Computed values

[HSE06] (100)-oriented orthorhombic RbAgH2Br4 surface (I222, No. 23), film 9.2 angstroms in thickness: conduction band minimum below the vacuum level = 2.77 eV
[HSE06] MgSnN2, (100) film, about 9 Å thick ({10-10} on the underlying hexagonal axes), with Pb for the outermost Sn: conduction band minimum below the vacuum level = 4.60 eV
[HSE06] (010)-oriented rhombohedral HNiOCl surface (R3m, No. 160), film 4.9 angstroms in thickness: conduction band minimum below the vacuum level = 3.87 eV
[r2SCAN] (010)-oriented monoclinic YMoN3 surface (P21/m, No. 11), film 3.6 angstroms in thickness: conduction band minimum below the vacuum level = 2.72 eV
[HSE06] (010)-oriented monoclinic ordered GeS0.4Se0.2Te0.4 surface (Cm, No. 8), film 5.9 angstroms in thickness: conduction band minimum below the vacuum level = 4.43 eV
[WC] (110)-oriented tetragonal GeSi2 surface (I41/amd, No. 141), 9.6-Å-thick slab passivated with hydrogen: conduction band minimum below the vacuum level = 3.72 eV
[sX-LDA] ordered GaSe0.5S0.5, N_S in a sheet, 1 out of 8 (remark: doubtful): conduction band minimum below the vacuum level = 5.29 eV
[BEEF-vdW] (001)-oriented scheelite RbReO4 surface, film 6.5 angstroms in thickness: conduction band minimum below the vacuum level = 3.27 eV